Crystal; Space group; Case; Method; net spin moment [Bohr magnetons per atom]; observed
L12 CrPt3; Pm-3m; +3% biaxial strain in the (110) plane; WC; 0.7; unstrained CrPt3 (Cu3Au type, Pm-3m): saturation moment per atom 0.545 μB (0 K, ordered state)
C14H10Br4FeS9; P-1; at 4 GPa; LDA; 0.1; -
Fe4PtPd3; P4/mmm; on the lattice of Fe4CoPd3; HSE06; 1.8; -
ZrCoPtAl; F-43m; on the lattice of TiCoPtAl; WC; 0.3; -
ReTe2Cl12; P-1; +1.2% uniaxial strain along [001]; r²SCAN-L; 0.2; -
Heusler NbCo2Sn; -; -; r²SCAN; 0.7; saturation moment per atom 0.172 μB
PtNO2F6; Cmmm; -; r²SCAN+D3(BJ); 0.1; -
CuWO3F2; P21/m; at 16 GPa; CAM-B3LYP; 0.1; -
NiRhF6; R-3; -; PBEsol; 0.4; -
MnRhAsO; Pmmn; spins up-up-down-down; r²SCAN; 0.0; -
Ba2FeMoO6; P4/mmm; -; TASK; 0.5; Ba2FeMoO6 (cubic double perovskite): saturation moment per atom 0.36 μB (polycrystal, slight Fe/Mo disorder, annealed 1300 C, magnetization)
EuI3O9; P21/c; -; r²SCAN; 0.5; -
SrMnSb2; P4/nmm; +1.5% biaxial strain in the (001) plane; SCAN+rVV10; 0.0; -
Mo2V2STe7; P3m1; -; v2-sregTM; 0.2; -
TiFeIrZn; F-43m; spins parallel; LDA; 0.2; -
TaMn2S6; C2/m; spins ferromagnetic; rev-vdW-DF2; 0.6; -